| crystal | symmetry | functional | permittivity at 633 nm (ε1) | permittivity at 633 nm (ε2) |
|---|---|---|---|---|
| tetragonal TiCo2Pt | P4/mmm, #123 | r2SCAN meta-GGA | 15 | 56 |